hydroxylated monoclinic HfO2(-111), with 2.3 terminal OH and 2.3 bridging OH per nm², surface Hf atom (bonded to 6 O; 1.9 Å below the surface's top heavy atom; one of 6 alike)
functional: PBEsol ΔSCF on r²SCAN+rVV10 geometries
remark: its lab check passed, but had no case like this; its calibration, in a metal, may not carry over; less sure for a transition metal in a compound
vacuum-referenced Hf 4f7/2 core-level binding energy calibrated against one experimental peak: 21.18 eV

α-cristobalite SiO2(101) with 4.9 Q³ silanols/nm², Hf atom (in C6H17HfN2O; bonded to O and 2 N, and to 2 O of the surface) of the adsorbed product of the step O-Hf(NEtMe)3* + H2O → O-Hf(NEtMe)2(OH)* + HNEtMe (earlier: Hf(NEtMe)4 binds at O-H and loses NEtMe as HNEtMe), surface coverage 0.61 nm⁻²
functional: PBEsol ΔSCF on r²SCAN+rVV10 geometries
remark: its lab check passed, but had no case like this; its calibration, in a metal, may not carry over; the product may have lower forms; less sure for a transition metal in a compound
Hf 4f7/2 XPS peak position on a binding-energy scale zeroed at the adsorbate-free surface's vacuum level and calibrated with one measured line: 20.83 eV